First-principles data

DFT (r2SCAN) run on CsKGaCl5 (No. 44) finished: mean distance from K to its 10 nearest neighbours = 3.572 Å